DFT results

At the r²SCAN+rVV10 level, the reaction O-H* + Si2Cl6 → O-Si(SiCl3)Cl2* + HCl (first ligand exchange; SiCl3 = trichlorosilyl) on GaAs(110) with OH on every surface Ga and H on every surface As, one per atom (1.35 nm² cell) shows a ZPE(TS) − ZPE(adsorbed state) of -0.14 eV, a difference in zero-point energy between the transition state and the separated reactants of 0.04 eV, a ZPE contribution to the adsorption energy of the precursor state before reaction of 0.05 eV and a ZPE contribution to the overall reaction energy, with reactants and products both at infinite separation of -0.09 eV.
At the r²SCAN+rVV10 level, the reaction O-SiMe2Cl* + H2O → O-SiMe2(OH)* + HCl (co-reactant's ligand exchange; following O-H* + SiMe2Cl2 → O-SiMe2Cl* + HCl; the grafted Si is bonded to one O of the surface) on amorphous SiO2 with a surface OH density of 4.1 nm⁻² (1.45 nm² cell) (remark: one patch of a glass that a learned potential made) shows a ZPE contribution to Ea (from the adsorbed state) of 0.07 eV, a zero-point vibrational energy (ZPVE) correction to the transition state energy with respect to the isolated reactants of 0.15 eV, a zero-point vibrational energy (ZPVE) correction to the adsorption energy prior to reaction of 0.07 eV and a ΔE_ZPE of reaction, separated products minus separated reactants of -0.01 eV.
At the r²SCAN+rVV10 level, the etch step (*Ge)(*Si)(*SiH)GeH + H2O(g) → (*Ge)(*Si)GeH(OH) + *SiH2 (H2O breaking the Ge-Si dimer bond) on Si0.5Ge0.5(100)-(2×1), with one H on each dimer atom (at the Ge that starts bonded to H at 1.54, Si at 2.40, Si at 2.46 and Ge at 2.44 Å, whose 2.46 Å bond breaks, 1.22 nm² cell) (remark: one random arrangement of the alloy) shows a zero-point vibrational energy (ZPVE) correction to the barrier height from the adsorbed state of -0.02 eV, a zero-point correction to the barrier measured from the separated reactants of 0.03 eV, a zero-point contribution to the adsorption energy of the reactant of 0.05 eV and a ZPE correction to ΔE_rxn (product relative to separated reactants) of -0.02 eV.
At the r²SCAN+rVV10 level, the etch step (*N)3Si(NH2) + HF(g) → (*N)2SiF(NH2) + *NH (HF breaking the Si-N back bond, with a neighbouring group of the surface as the proton's relay) on amorphous Si3N4 slab bearing 4.3 NH2 and 4.3 NH per square nanometer of surface (at the Si that starts bonded to N at 1.72, N at 1.75, N at 1.77 and N at 1.77 Å, whose 1.77 Å bond breaks, 1.16 nm² cell) (remark: one patch of a glass that a learned potential made; one site of one small amorphous model; the saddle covers only a later part of the step; the surface is metastable, as it has a lower form) shows a zero-point vibrational energy (ZPVE) correction to the barrier height from the adsorbed state of -0.07 eV and a zero-point correction to the barrier measured from the separated reactants of 0.03 eV.
At the r²SCAN+rVV10 level, the etch step *TiF2 + *O + HF(g) + H2O(g) → *TiF2-F + *O-H + H2O(g), where F is shared with Ti (HF splitting its H-F bond over TiF2 and O, with H2O as the proton's relay) on fluorinated anatase TiO2(101), with 5.2 terminal F and 5.2 bridging F per nm² (1.16 nm² cell) (remark: the saddle covers only a later part of the step) shows a ΔE_ZPE for the barrier measured from the adsorbed state of 0.04 eV and a ΔZPE‡ (separated reactants → TS) of 0.21 eV.
According to r²SCAN+rVV10, the etch step (*NH)2(*O)Si(OH) + HF(g) + HF(g) → (*NH)2(*O)SiF + HF(g) + H2O(g) (HF replacing OH, with a second HF as the proton's relay) on amorphous Si2N2O with 1.7 NH2, 3.4 OH and 3.4 NH per nm² (at the Si that starts bonded to O at 1.62, O at 1.66, N at 1.70 and N at 1.73 Å, whose 1.62 Å bond breaks, 1.18 nm² cell) (remark: one patch of a glass that a learned potential made; one site of one small amorphous model; the saddle covers only a later part of the step; the surface is metastable, as it has a lower form) has a zero-point vibrational energy (ZPVE) correction to the barrier height from the adsorbed state of 0.09 eV and a zero-point correction to the barrier measured from the separated reactants of 0.19 eV.
According to r²SCAN+rVV10, the reaction Ga(CH3)3(g) + H* → Ga(CH3)2* + CH4(g) (exchange with a surface group; the two bonds swap partners) at a surface Si atom on Si(111):H (1.15 nm² cell) has a ZPE(TS) − ZPE(adsorbed state) of 0.00 eV, a difference in zero-point energy between the transition state and the separated reactants of 0.03 eV, a ZPE contribution to the adsorption energy of the precursor state before reaction of 0.03 eV and a ZPE contribution to the overall reaction energy, with reactants and products both at infinite separation of 0.08 eV.
At the r²SCAN+rVV10 level, the ligand transfer F* + SiCl4 → Cl* + SiFCl3, which hands Cl to a top Zr atom (originally bonded to 5 F and 3 O; already with 2 Cl in place of as many F) on fluorinated monoclinic ZrO2(-111), with 18.0 F per nm² (1.33 nm² cell) (remark: the saddle may be that of another motion; the starting surface has a lower form; the surface is metastable, as it has a lower form) shows a ΔE_ZPE for the barrier measured from the adsorbed state of 0.02 eV and a ΔZPE‡ (separated reactants → TS) of 0.03 eV.
At the r²SCAN+rVV10 level, the reaction PH2* → PH* + H* (decomposition of an adsorbed fragment; the group's H moves to a surface Ge atom that is two bonds from its site, and its P atom bonds to a surface Ge atom that is two bonds from its site) at the two atoms of one dimer (Ge-PH2 and Ge-H) on otherwise clean Ge(001)-2×1 under −3.0% in-plane strain (2.41 nm² cell) shows a zero-point energy correction to the activation energy of -0.13 eV and a zero-point energy correction to the reaction energy of -0.02 eV.
At the r²SCAN+rVV10 level, the reaction O-H* + ZrCl4 → O-ZrCl3* + HCl (first ligand exchange) on hydroxylated hexagonal-phase La2O3 (0001) (OH coverage = 10.0 nm⁻²) (1.20 nm² cell) shows a ΔE_ZPE of the barrier from an intermediate of -0.11 eV, a difference in zero-point energy between the transition state and the separated reactants of -0.07 eV and a ZPE contribution to the overall reaction energy, with reactants and products both at infinite separation of -0.10 eV.
At the r²SCAN+rVV10 level, the etch step *AsH + HF(g) → F (on 1 In) + *AsH-H (HF splitting its H-F bond; once the site has reacted with 1 HF) on bare InAs(110) (1.57 nm² cell) (remark: the saddle covers only a later part of the step) shows a zero-point vibrational energy (ZPVE) correction to the barrier height from the adsorbed state of -0.07 eV and a zero-point correction to the barrier measured from the separated reactants of -0.04 eV.
According to r²SCAN+rVV10, the reaction PHC(CH3)3* → PH* + H* + CH2C(CH3)2(g) (β-hydride elimination; the group's β H atom goes to a surface P atom that is bonded to its site) at two bonded surface atoms (Ga-PHC(CH3)3 and P-H) on otherwise clean GaP(110) (1.25 nm² cell) has a zero-point energy correction to the activation energy of -0.22 eV and a change in zero-point energy on reaction to the separated products of -0.17 eV.
At the r²SCAN+rVV10 level, the ligand transfer O* + Hacnac → O-H* + acnac* (acnac = 4-iminopent-2-en-2-olate), which hands acnac to a top Al atom (originally bonded to 3 O) on bare α-Al2O3(0001) (1.37 nm² cell) shows a ΔE_ZPE for the barrier measured from the adsorbed state of -0.16 eV, a ΔZPE‡ (separated reactants → TS) of -0.10 eV, a zero-point energy contribution to the adsorption energy prior to reaction of 0.06 eV and a ZPVE correction to ΔE_rxn (product relative to separated reactants) of 0.04 eV.
According to r²SCAN+rVV10, the reaction O-H* + O-Ga(OH)2* → (O)2Ga(OH)* + H2O (condensation; following O-H* + GaMe3 → O-GaMe2* + CH4 and then O-GaMe2* + H2O → O-GaMe(OH)* + CH4 and then O-GaMe(OH)* + H2O → O-Ga(OH)2* + CH4; the grafted Ga is bonded to one O and one OH of the surface) on hydroxylated (-111) surface of monoclinic HfO2, bearing 2.3 terminal and 2.3 bridging OH groups per square nanometre (1.31 nm² cell) has a zero-point energy correction to the activation energy of -0.08 eV and a change in zero-point energy on reaction to the separated products of -0.08 eV.
According to r²SCAN+rVV10, the reaction O-Sn(OMe)3* + H2O → O-Sn(OH)(OMe)2* + MeOH (co-reactant's ligand exchange; following O-H* + Sn(OMe)4 → O-Sn(OMe)3* + MeOH; the grafted Sn is bonded to two O of the surface) on hydroxylated In2O3 (bixbyite) (111), 3.4 bridging OH/nm^2 (1.78 nm² cell) has a ZPE(TS) − ZPE(adsorbed state) of -0.05 eV, a difference in zero-point energy between the transition state and the separated reactants of 0.04 eV, a ZPE contribution to the adsorption energy of the precursor state before reaction of 0.09 eV and a ZPE contribution to the overall reaction energy, with reactants and products both at infinite separation of 0.04 eV.
At the r²SCAN+rVV10 level, the reaction GaEt3 → GaEt2* + Et* (dissociative adsorption) on adsorbate-free TiN(100) (1.16 nm² cell) (remark: a structure isn't fully relaxed) shows a ZPE(TS) − ZPE(adsorbed state) of -0.04 eV and a difference in zero-point energy between the transition state and the separated reactants of -0.02 eV.